DFT results

[RPBE on r²SCAN+rVV10 geometries] single Re atom on a freestanding h-BN sheet, one layer thick, with a divacancy (remark: the same calculation in r2SCAN+rVV10 missed its lab check): energy of the most strongly bound site measured from the adatom state on the pristine sheet = -7.85 eV, energy at the top of the pass-through path measured from the adatom state on the pristine monolayer = -6.80 eV